hydrogen-terminated germanium (111) with one Ge-H bond per top-layer atom, etch step (*Ge)SiH(OH)2 → *GeH + Si(OH)2(g) (Si(OH)2 leaving), 1.25 nm² supercell by rev-vdW-DF2//r2SCAN+rVV10 (remark: r2SCAN+rVV10 missed its lab check on barriers; the group first parts from its back bond) => activation energy Ea 1.93 eV, reverse activation energy from an intermediate 0.71 eV
α-cristobalite SiO2(101) with 4.9 single silanols per nm², reaction Si-O-H* + InMe3 → Si-O-InMe2* + CH4 (next cycle's ligand exchange; following O-H* + SiCl4 → O-SiCl3* + HCl and then O-SiCl3* + H2O → O-SiCl2(OH)* + HCl and then O-SiCl2(OH)* + H2O → O-SiCl(OH)2* + HCl and then O-SiCl(OH)2* + H2O → O-Si(OH)3* + HCl; the grafted Si is bonded to one O of the surface), 1.63 nm² cell by HSE06-D3(BJ)//r2SCAN+rVV10 (remark: r2SCAN+rVV10 missed its lab check on barriers) => E_act (adsorbed reactants → TS) 0.68 eV, transition-state energy relative to the separated reactants -0.22 eV, backward activation energy from the adsorbed product complex 1.46 eV, overall Ea (max. rise from any state to a later state, incl. desorption) 0.68 eV
Si(100)-(2×1), with one H on each dimer atom, reaction Si-H* + Ge2H6 → Si-GeH3* + GeH4 (ligand exchange on a hydrogen-ended surface; GeH3 = germyl), 1.18 nm² cell by rev-vdW-DF2//r2SCAN+rVV10 (remark: not checked against measurements) => E_act (adsorbed reactants → TS) 2.20 eV, transition-state energy relative to the separated reactants 1.83 eV, backward activation energy from the adsorbed product complex 1.00 eV, overall Ea (max. rise from any state to a later state, incl. desorption) 2.20 eV